Simulation summary

(1̄11)-oriented monoclinic HfO₂ after surface hydroxylation (2.3 × 10¹⁴ terminal and 2.3 × 10¹⁴ bridging OH groups/cm²), Hf atom (bonded to O and 11 C, and to O of the surface) of intact adsorbed Hf(MeCp)2Me(OMe), coverage 0.76 per nm² by HSE06 ΔSCF on r2SCAN+rVV10 geometries (remark: its lab check passed, but had no case like this; less sure for a transition metal in a compound) → core-level Hf 4f7/2 binding-energy shift (relative to the substrate's own line) -0.34 eV
hydroxylated α-cristobalite SiO₂(101) (single silanols, 4.9 OH/nm²), Hf atom (in C7H20HfN3; bonded to 3 N, and to 2 O of the surface) of the adsorbed product of the step O-Hf(NEtMe)3* + MeNH2 → O-Hf(NHMe)(NEtMe)2* + HNEtMe (earlier: Hf(NEtMe)4 binds at O-H and loses NEtMe as HNEtMe), coverage 0.61 per nm² by HSE06 ΔSCF on r2SCAN+rVV10 geometries (remark: not checked against measurements; the product may have lower forms; less sure for a transition metal in a compound) → core-level Hf 4f7/2 binding-energy shift (relative to Hf bonded to 4 N in gaseous Hf(NEtMe)4) 0.86 eV